trigonal Ta6Ti3C7Br2 in P3m1, trigonal; DFT (r2SCAN); density 10.35 g/cm3; decomposition energy ΔE_d (compound minus competing phases) 37 meV per atom; cohesive energy (E_coh) 7.43 eV atom⁻¹; N(E_F) 0.27 per eV per atom
trigonal lead titanium molybdenum oxide PbTiMoO6 in P312, trigonal; DFT (r2SCAN); formation energy from the elements -2.3 eV atom⁻¹
monoclinic Cs-Sr-Tl-Sn compound Cs3SrTlSn3 in Cc, monoclinic; DFT (r2SCAN); formation energy from the elements -0.4 eV atom⁻¹
monoclinic strontium lanthanum nickel oxide Sr2La2Ni2O7 in C2/m, monoclinic; r2SCAN+U; density 6.24 g/cm3; decomposition energy ΔE_d (compound minus competing phases) 33 meV per atom